## CsFrH2Pt (space group No. 63)
r2SCANh results
remark: doubtful: it includes the strain energy of another functional's geometry
mixing enthalpy with respect to I4/mmm Fr2PtH2 and I4/mmm Cs2PtH2: 0.493 meV atom⁻¹